DFT results

DLPNO-CCSD(T)/CBS//B3LYP-D4 plus ωB97M-V/SMD solvation predicts that the aqueous cleavage of the Si-H bond of SiH(SiH3)2-H (a cluster model of silicon) by water (helped by F⁻) (3 additional explicit H₂O, etchant at 1 mol L⁻¹, associative reaction path) (remark: this method missed its lab check) has a Gibbs energy of the reactant complex relative to the separated reactants (25 °C) of 32.5 kJ/mol, a Gibbs energy of the first transition state relative to the separated reactants (Si-O forms and 2 H transfers, 25 °C) of 111.1 kJ/mol, a Gibbs energy of the intermediate relative to the separated reactants (adduct, 25 °C) of 107.7 kJ/mol, a Gibbs energy of the second transition state relative to the separated reactants (Si-H breaks and 2 H transfers, 25 °C) of 130.2 kJ/mol and a Gibbs energy of the product complex relative to the separated reactants (25 °C) of -21.0 kJ/mol.
PBE0-D3(BJ)/SMD//B3LYP-D4 gives Si-Sn bond breaking by F⁻(aq) in SiGeSn modeled as a SiH2(OH)-SnH3 cluster (1 M etchant, +3 explicit H2O, direct reaction, no adduct formed) (remark: this method missed its lab check) a Gibbs energy of the reactant complex relative to the separated reactants (25 °C) of 19.5 kJ/mol, a Gibbs energy of the first transition state relative to the separated reactants (Si-F forms and Si-Sn breaks, 25 °C) of 50.8 kJ/mol, a Gibbs energy of the intermediate relative to the separated reactants (with the bond broken and a new group on the center, 25 °C) of -10.1 kJ/mol, a Gibbs energy of the second transition state relative to the separated reactants (H transfer, 25 °C) of 18.7 kJ/mol and a Gibbs energy of the product complex relative to the separated reactants (25 °C) of -34.7 kJ/mol.
LC-ωPBE-D3(BJ)/SMD//B3LYP-D4 predicts that Si-N bond breaking by F⁻(aq) in SiCN modeled as a Si(NH2)3-NHSi(CH3)3 cluster (3 additional explicit H₂O, etchant at 1 mol L⁻¹, associative reaction path) (remark: this method missed its lab check) has a Gibbs energy of the reactant complex relative to the separated reactants (25 °C) of 29.4 kJ/mol, a Gibbs energy of the first transition state relative to the separated reactants (Si-F forms, 25 °C) of 79.7 kJ/mol, a Gibbs energy of the first intermediate relative to the separated reactants (adduct, 25 °C) of 60.0 kJ/mol, a Gibbs energy of the second transition state relative to the separated reactants (H transfer, 25 °C) of 80.8 kJ/mol, a Gibbs energy of the second intermediate relative to the separated reactants (adduct, 25 °C) of 72.3 kJ/mol and a Gibbs energy of the third transition state relative to the separated reactants (Si-N breaks, 25 °C) of 88.3 kJ/mol.
ωB97M-V/SMD//B3LYP-D4 predicts that the aqueous cleavage of the Si-Br bond of Si(SiH3)3-Br (a cluster model of silicon after a halogen's etch) by water (helped by HF) (3 further explicit waters, etchant at 1 mol/L, associative path) (remark: this method missed its lab check) has a Gibbs energy of the reactant complex relative to the separated reactants (25 °C) of 28.2 kJ/mol, a Gibbs energy of the intermediate relative to the separated reactants (adduct, 25 °C) of 24.5 kJ/mol and a Gibbs energy of the product complex relative to the separated reactants (25 °C) of 15.2 kJ/mol.
ωB97M-V/C-PCM//B3LYP-D4 predicts that the aqueous GaCl2(H2O)-AsH2 + HCl reaction (Ga–As cleavage, GaAs cluster model) (route starting with metal binding of the new group, in 1 M pre-associated etchant with 3 extra explicit solvent waters) (remark: this method missed its lab check; includes the metal's uptake of water; the metal may hold too few waters) has a Gibbs energy of the reactant complex relative to the separated reactants (25 °C) of 6.3 kJ/mol, a Gibbs energy of the first transition state relative to the separated reactants (Ga-Cl forms, 25 °C) of 47.4 kJ/mol, a Gibbs energy of the first intermediate relative to the separated reactants (with the bond whole and a new group other than water on the metal, 25 °C) of -15.0 kJ/mol, a Gibbs energy of the second transition state relative to the separated reactants (H transfer, 25 °C) of 38.4 kJ/mol, a Gibbs energy of the second intermediate relative to the separated reactants (with the bond whole and a new group other than water on the metal, 25 °C) of 19.0 kJ/mol and a Gibbs energy of the product complex relative to the separated reactants (25 °C) of -31.2 kJ/mol.
LC-ωPBE-D3(BJ)/SMD//B3LYP-D4 gives OH⁻-induced Si–Si bond breaking in SiH(OSiH3)2–SiH3 in water (cluster model for native silicon oxide) (3 additional explicit H₂O, etchant at 1 mol L⁻¹, associative reaction path) (remark: this method missed its lab check) a Gibbs energy of the reactant complex relative to the separated reactants (25 °C) of 43.9 kJ/mol, a Gibbs energy of the first intermediate relative to the separated reactants (adduct, 25 °C) of 0.9 kJ/mol, a Gibbs energy of the second transition state relative to the separated reactants (Si-Si breaks, 25 °C) of 30.1 kJ/mol, a Gibbs energy of the second intermediate relative to the separated reactants (with the bond broken and a new group on the center, 25 °C) of 4.1 kJ/mol and a Gibbs energy of the product complex relative to the separated reactants (25 °C) of -122.4 kJ/mol.
LC-ωPBE-D3(BJ)/SMD//B3LYP-D4 predicts that the aqueous cleavage of the Si-N bond of Si(SiH3)(NH2)2-NHSiH3 (a cluster model of silicon-rich nitride) by OH⁻ (3 further explicit waters, etchant at 1 mol/L, associative path) (remark: this method missed its lab check) has a Gibbs energy of the reactant complex relative to the separated reactants (25 °C) of 36.1 kJ/mol, a Gibbs energy of the first transition state relative to the separated reactants (Si-O forms, 25 °C) of 56.4 kJ/mol, a Gibbs energy of the intermediate relative to the separated reactants (adduct, 25 °C) of 29.8 kJ/mol, a Gibbs energy of the second transition state relative to the separated reactants (Si-N breaks and H transfer, 25 °C) of 52.9 kJ/mol and a Gibbs energy of the product complex relative to the separated reactants (25 °C) of -17.1 kJ/mol.
PBE0-D3(BJ)/SMD//B3LYP-D4 predicts that Si cluster model Si(SiH3)2(OH)-H undergoing Si-H oxidation by H2O2 in water (microsolvated by 3 additional H2O, c(etchant) = 1 mol/L, oxidation in multiple steps) (remark: this method missed its lab check) has a Gibbs energy of the reactant complex relative to the separated reactants (25 °C) of 19.9 kJ/mol, a Gibbs energy of the first transition state relative to the separated reactants (Si-O forms and 3 H transfers, 25 °C) of 79.2 kJ/mol, a Gibbs energy of the intermediate relative to the separated reactants (adduct, 25 °C) of 38.2 kJ/mol, a Gibbs energy of the second transition state relative to the separated reactants (H-O forms, Si-H breaks, O-O breaks and 2 H transfers, 25 °C) of 109.1 kJ/mol and a Gibbs energy of the product complex relative to the separated reactants (25 °C) of -416.9 kJ/mol.
ωB97M-V/C-PCM//B3LYP-D4 predicts that the aqueous Ga(OH)F(H2O)-OGa(OH)2(H2O) + HF reaction (Ga–O cleavage, Ga2O3 cluster model) (3 additional explicit waters, etchant concentration 1 mol/L, via initial coordination of the entering group to the metal) (remark: this method missed its lab check; includes the metal's uptake of water; the metal may hold too few waters; forms with a further bridge, which can be much lower, were left out) has a Gibbs energy of the reactant complex relative to the separated reactants (25 °C) of -2.2 kJ/mol, a Gibbs energy of the first transition state relative to the separated reactants (Ga-F forms and 2 H transfers, 25 °C) of 10.8 kJ/mol, a Gibbs energy of the intermediate relative to the separated reactants (with the bond whole and a new group other than water on the metal, 25 °C) of -53.9 kJ/mol, a Gibbs energy of the second transition state relative to the separated reactants (Ga-O breaks, 25 °C) of -12.3 kJ/mol and a Gibbs energy of the product complex relative to the separated reactants (25 °C) of -18.7 kJ/mol.
ωB97M-V/SMD//B3LYP-D4 predicts that hydrolytic cleavage of the silicon–germanium bond of the SiGe model compound SiH2(GeH3)-GeH3 facilitated by aqueous HF (1 M etchant, +3 explicit H2O, direct reaction, no adduct formed) (remark: this method missed its lab check) has a Gibbs energy of the reactant complex relative to the separated reactants (25 °C) of 26.9 kJ/mol, a Gibbs energy of the first transition state relative to the separated reactants (Si-O forms, Si-Ge breaks and H transfer, 25 °C) of 124.2 kJ/mol, a Gibbs energy of the intermediate relative to the separated reactants (with the bond broken and a new group on the center, 25 °C) of 118.0 kJ/mol, a Gibbs energy of the second transition state relative to the separated reactants (4 H transfers, 25 °C) of 118.3 kJ/mol and a Gibbs energy of the product complex relative to the separated reactants (25 °C) of -22.4 kJ/mol.
ωB97M-V/C-PCM//B3LYP-D4 predicts that hydrolytic cleavage of the gallium–arsenic bond of the GaAs model compound Ga(OH)2(H2O)-AsH2 facilitated by aqueous NH3 (3 more waters included explicitly, 1 mol dm⁻³ etchant, proceeds by hydrolysis) (remark: this method missed its lab check; includes the metal's uptake of water; the metal may hold too few waters) has a Gibbs energy of the reactant complex relative to the separated reactants (25 °C) of -32.1 kJ/mol, a Gibbs energy of the first transition state relative to the separated reactants (H transfer, 25 °C) of 77.5 kJ/mol and a Gibbs energy of the product complex relative to the separated reactants (25 °C) of -16.8 kJ/mol.
r²SCAN-D4/SMD//B3LYP-D4 gives the aqueous cleavage of the Ge-Si bond of GeH2(OH)-SiH3 (a cluster model of SiGe) by OH⁻ (3 further explicit waters, etchant at 1 mol/L, associative path) (remark: this method missed its lab check) a Gibbs energy of the reactant complex relative to the separated reactants (25 °C) of 7.6 kJ/mol, a Gibbs energy of the first transition state relative to the separated reactants (Ge-O forms and H transfer, 25 °C) of 32.8 kJ/mol, a Gibbs energy of the first intermediate relative to the separated reactants (adduct, 25 °C) of 29.5 kJ/mol, a Gibbs energy of the second transition state relative to the separated reactants (Ge-Si breaks, 25 °C) of 90.8 kJ/mol, a Gibbs energy of the second intermediate relative to the separated reactants (with the bond broken and a new group on the center, 25 °C) of 70.8 kJ/mol and a Gibbs energy of the third transition state relative to the separated reactants (H transfer, 25 °C) of 71.2 kJ/mol.
LC-ωPBE-D3(BJ)/SMD//B3LYP-D4 predicts that rupture of the Si–O linkage of Si(OSiH3)3-OH (a molecular model of SiO2) on attack by HF together with HCl in water (extra explicit H2O: 3, etchant: 1 mol/L, preassociated, mechanism: associative) (remark: this method missed its lab check) has a Gibbs energy of the reactant complex relative to the separated reactants (25 °C) of 25.5 kJ/mol, a Gibbs energy of the first transition state relative to the separated reactants (Si-F forms and H transfer, 25 °C) of 69.2 kJ/mol, a Gibbs energy of the first intermediate relative to the separated reactants (adduct, 25 °C) of 48.5 kJ/mol, a Gibbs energy of the second intermediate relative to the separated reactants (adduct, 25 °C) of 47.5 kJ/mol, a Gibbs energy of the third intermediate relative to the separated reactants (adduct, 25 °C) of 43.5 kJ/mol and a Gibbs energy of the fourth intermediate relative to the separated reactants (adduct, 25 °C) of 42.0 kJ/mol.
ωB97M-V/C-PCM//B3LYP-D4 predicts that Si-F hydrolysis of SiH2(SiH3)-F by H2O (halogen-etched Si cluster model, aqueous) (in neat water with 3 additional explicit waters, associative route) (remark: this method missed its lab check) has a Gibbs energy of the reactant complex relative to the separated reactants (25 °C) of 19.1 kJ/mol, a Gibbs energy of the first intermediate relative to the separated reactants (adduct, 25 °C) of 18.9 kJ/mol, a Gibbs energy of the second intermediate relative to the separated reactants (adduct, 25 °C) of 75.9 kJ/mol and a Gibbs energy of the product complex relative to the separated reactants (25 °C) of 34.2 kJ/mol.
r²SCAN-D4/SMD//B3LYP-D4 predicts that the aqueous oxidation of the Si-H bond of Si(AsH2)(SiH3)(OH)-H (a cluster model of silicon with arsenic) by peracetic acid (3 additional explicit water molecules, 1 M etchant, single-step oxidation) (remark: this method missed its lab check) has a Gibbs energy of the reactant complex relative to the separated reactants (25 °C) of 14.0 kJ/mol, a Gibbs energy of the transition state relative to the separated reactants (Si-O forms, H-O forms, Si-H breaks, O-O breaks and H transfer, 25 °C) of 61.1 kJ/mol and a Gibbs energy of the product complex relative to the separated reactants (25 °C) of -423.6 kJ/mol.
PBE0-D3(BJ)/SMD//B3LYP-D4 predicts that the aqueous cleavage of the Si-F bond of Si(OSiH3)3-F (a cluster model of fluorinated SiO2) by NH3 (3 additional explicit H₂O, etchant at 1 mol L⁻¹, associative reaction path) (remark: this method missed its lab check) has a Gibbs energy of the reactant complex relative to the separated reactants (25 °C) of 38.8 kJ/mol, a Gibbs energy of the first transition state relative to the separated reactants (Si-N forms, 25 °C) of 62.2 kJ/mol, a Gibbs energy of the intermediate relative to the separated reactants (adduct, 25 °C) of 30.8 kJ/mol, a Gibbs energy of the second transition state relative to the separated reactants (Si-F breaks, 25 °C) of 91.6 kJ/mol and a Gibbs energy of the product complex relative to the separated reactants (25 °C) of 63.5 kJ/mol.
ωB97M-V/SMD//B3LYP-D4 gives Sc–O bond cleavage in Sc(OH)F(H2O)-OSc(OH)2(H2O) (a cluster model of Sc2O3) by OH⁻ in aqueous solution (3 more waters included explicitly, 1 mol dm⁻³ etchant, proceeds by hydrolysis) (remark: this method missed its lab check; includes the metal's uptake of water; the metal may hold too few waters; forms with a further bridge, which can be much lower, were left out) a Gibbs energy of the reactant complex relative to the separated reactants (25 °C) of -97.7 kJ/mol, a Gibbs energy of the transition state relative to the separated reactants (Sc-O breaks, 25 °C) of -50.9 kJ/mol and a Gibbs energy of the product complex relative to the separated reactants (25 °C) of -57.6 kJ/mol.
ωB97M-V/C-PCM//B3LYP-D4 predicts that the Hf-N bond-breaking reaction in wet etching of an oxidized hafnium nitride surface (modeled as the cluster Hf(OH)3-NHHf(OH)3) by aqueous HCl (route starting with metal binding of the new group, in 1 M pre-associated etchant with 3 extra explicit solvent waters) (remark: this method missed its lab check; includes the metal's uptake of water; the metal may hold too few waters; forms with a further bridge, which can be much lower, were left out) has a Gibbs energy of the reactant complex relative to the separated reactants (25 °C) of -218.0 kJ/mol, a Gibbs energy of the first transition state relative to the separated reactants (Hf-Cl forms, 25 °C) of -208.1 kJ/mol, a Gibbs energy of the intermediate relative to the separated reactants (with the bond whole and a new group other than water on the metal, 25 °C) of -268.5 kJ/mol, a Gibbs energy of the second transition state relative to the separated reactants (Hf-N breaks, 25 °C) of -192.1 kJ/mol and a Gibbs energy of the product complex relative to the separated reactants (25 °C) of -282.3 kJ/mol.
ωB97M-V/SMD//B3LYP-D4 gives the aqueous cleavage of the Si-C bond of Si(OH)3-CH2Cl (a cluster model of a low-k film, as made or after a plasma) by HF (3 additional explicit H₂O, etchant at 1 mol L⁻¹, associative reaction path) (remark: this method missed its lab check) a Gibbs energy of the reactant complex relative to the separated reactants (25 °C) of 17.3 kJ/mol, a Gibbs energy of the first transition state relative to the separated reactants (Si-F forms and 2 H transfers, 25 °C) of 57.2 kJ/mol, a Gibbs energy of the intermediate relative to the separated reactants (adduct, 25 °C) of 41.7 kJ/mol, a Gibbs energy of the second transition state relative to the separated reactants (Si-C breaks and 2 H transfers, 25 °C) of 146.8 kJ/mol and a Gibbs energy of the product complex relative to the separated reactants (25 °C) of -103.7 kJ/mol.
ωB97M-V/C-PCM//B3LYP-D4 predicts that ethylenediamine-assisted hydrolysis of the Si–O bond in Si(OH)2F-OSiH3 (SiO2 cluster model) in aqueous solution (3 additional explicit H₂O, etchant at 1 mol L⁻¹, associative reaction path) (remark: this method missed its lab check) has a Gibbs energy of the reactant complex relative to the separated reactants (25 °C) of -3.2 kJ/mol, a Gibbs energy of the first transition state relative to the separated reactants (Si-O forms and 2 H transfers, 25 °C) of 36.2 kJ/mol, a Gibbs energy of the intermediate relative to the separated reactants (adduct, 25 °C) of -2.9 kJ/mol, a Gibbs energy of the second transition state relative to the separated reactants (Si-O breaks, 25 °C) of 32.2 kJ/mol and a Gibbs energy of the product complex relative to the separated reactants (25 °C) of 5.3 kJ/mol.
DLPNO-CCSD(T)/CBS//B3LYP-D4 plus ωB97M-V/SMD solvation gives Si–Si bond breaking by F⁻ attack on SiHF2-SiH3 in water (cluster model for Si) (3 additional explicit H₂O, etchant at 1 mol L⁻¹, associative reaction path) (remark: this method missed its lab check) a Gibbs energy of the reactant complex relative to the separated reactants (25 °C) of 37.1 kJ/mol, a Gibbs energy of the first transition state relative to the separated reactants (Si-F forms, 25 °C) of 33.9 kJ/mol, a Gibbs energy of the first intermediate relative to the separated reactants (adduct, 25 °C) of -8.0 kJ/mol, a Gibbs energy of the second transition state relative to the separated reactants (Si-O forms, 25 °C) of 27.0 kJ/mol, a Gibbs energy of the second intermediate relative to the separated reactants (adduct, 25 °C) of 24.9 kJ/mol and a Gibbs energy of the third transition state relative to the separated reactants (Si-Si breaks, 25 °C) of 65.5 kJ/mol.
LC-ωPBE-D3(BJ)/SMD//B3LYP-D4 gives the aqueous cleavage of the In-O bond of [In(OH)3-OSi(OH)3]⁻ (a cluster model of a silicate of In) by acid hydrolysis with H3O⁺ (3 more waters included explicitly, 1 mol dm⁻³ etchant, proceeds by hydrolysis) (remark: this method missed its lab check; includes the metal's uptake of water; the metal may hold too few waters; forms with a further bridge, which can be much lower, were left out) a Gibbs energy of the reactant complex relative to the separated reactants (25 °C) of -43.9 kJ/mol, a Gibbs energy of the transition state relative to the separated reactants (In-O breaks, 25 °C) of -6.3 kJ/mol and a Gibbs energy of the product complex relative to the separated reactants (25 °C) of -32.8 kJ/mol.
ωB97M-V/C-PCM//B3LYP-D4 gives Si(OSiH3)3-OH + NH2OH(aq) (Si–O cleavage, attack via the etchant's O, SiO2 cluster model) (3 additional explicit H₂O, etchant at 1 mol L⁻¹, associative reaction path) (remark: this method missed its lab check) a Gibbs energy of the reactant complex relative to the separated reactants (25 °C) of 33.8 kJ/mol, a Gibbs energy of the first transition state relative to the separated reactants (Si-O forms, 25 °C) of 57.4 kJ/mol, a Gibbs energy of the first intermediate relative to the separated reactants (adduct, 25 °C) of 39.6 kJ/mol, a Gibbs energy of the second intermediate relative to the separated reactants (adduct, 25 °C) of 75.9 kJ/mol, a Gibbs energy of the third transition state relative to the separated reactants (Si-O breaks, 25 °C) of 82.0 kJ/mol and a Gibbs energy of the product complex relative to the separated reactants (25 °C) of 43.5 kJ/mol.
PBE0-D3(BJ)/SMD//B3LYP-D4 predicts that Si-Br cleavage by H2O(l) in SiH3-Br (in neat water with 3 additional explicit waters, associative route) (remark: this method missed its lab check) has a Gibbs energy of the reactant complex relative to the separated reactants (25 °C) of 19.8 kJ/mol, a Gibbs energy of the intermediate relative to the separated reactants (adduct, 25 °C) of 4.5 kJ/mol, a Gibbs energy of the second transition state relative to the separated reactants (Si-Br breaks and H transfer, 25 °C) of 10.2 kJ/mol and a Gibbs energy of the product complex relative to the separated reactants (25 °C) of -25.6 kJ/mol.